Simulation summary

CsGeSbI6 in P312, trigonal, fixed TlGeSbI6 cell / r2SCAN (remark: without LO-TO splitting) / highest Γ-point phonon frequency 168 cm-1